Crystal  Space group  System  Method  Result
Y4AuAsSe2  P2/m  +1.6% uniaxial strain along [010]  r2SCAN  DOS within ~0.2 eV of EF 0.552 states/eV per atom; strain energy Es 1.663 meV/atom; σ_uniaxial (tensile > 0) 1.380 GPa
FeNi5  P4/mmm  -  PBEsol  bulk modulus B 223 GPa